Computed values

- As dangling bond backed by one each of Al, Ga and In, with an S atom added, near the interface of Al2O3 on As-terminated In0.5Ga0.5As(001), bottom As-terminated (001) In0.5Ga0.5As/Al2O3 interface #2, site 0.8 Å into In0.5Ga0.5As: r2SCAN meta-GGA (remark: one site in one model; the site was built around H, so may be tight; a lower structure may be missing; the passivant also bonds to other atoms; a nearby site is lower; a lower state of another sort isn't counted; not checked against measurements) binding energy (positive if bound) relative to a free S atom (charge -1 before and after) 3.73 eV, binding energy (positive if bound) relative to a free S atom (Fermi level at the CBM of In0.5Ga0.5As) 3.73 eV
- S-decorated regular Si-Si bond near the SiO2/Si(001) interface, a-SiO2 side of interface 2, d = 0.2 Å: HSE06 hybrid DFT (remark: one site in one model; includes a wider rearrangement of the stack; not checked against measurements) binding energy (positive if bound) relative to a free S atom (charge 0 before and after) 2.32 eV, binding energy (positive if bound) relative to a free S atom (Fermi level at the VBM of Si) 2.32 eV, binding energy (positive if bound) relative to a free S atom (Fermi level at mid-gap of Si) 2.32 eV, binding energy (positive if bound) relative to a free S atom (Fermi level at the CBM of Si) 2.32 eV